First-principles data

Formula, Symmetry, Method, Static permittivity
Dy2TeS2, "Immm, No. 71", HSE06 hybrid DFT, 13